## CsRa2Cr2F11 in I4/mmm, #139
r²SCAN+U results
mean spins with what they induce (Cr): 3 μB

## YCoP in I41md, #109
r2SCAN results
mean spins with what they induce (Co): 0.63 μB

## AgCuRhO4 in Imma, #74
r2SCAN results
mean spins with what they induce (Cu): 0.28 μB
mean spins with what they induce (Rh): 1.24 μB

## Ba2BiFeSe5 in Pnma
r2SCAN results
mean spins with what they induce (Fe): 4.92 μB

## BaMnCr2O8 in P-3m1, #164
r²SCAN+U results
mean spins with what they induce (Mn): 5 μB

## Li2MnF5 in C2/c
r²SCAN+U results
mean spins with what they induce (Mn): 4 μB

## Co3CrSe4 in P-43m, #215
r2SCAN results
mean spins with what they induce (Co): 2.31 μB
mean spins with what they induce (Cr): 2.72 μB

## Mg3CoCl8 in R-3m, #166
r²SCAN+U+rVV10 results
mean spins with what they induce (Co): 3 μB